Calculated properties

| compound | space group | system | method | remark | directional harmonic mean hole mass ⟨1/mh*⟩⁻¹ [mₑ] |
|---|---|---|---|---|---|
| Ag2WSe4 | I-42m | sheet, 2 layers | r²SCAN+rVV10 | - | 0.546 |
| monoclinic Ag2CdSeSiTe3 | Cm | - | TASK | doubtful | 0.569 |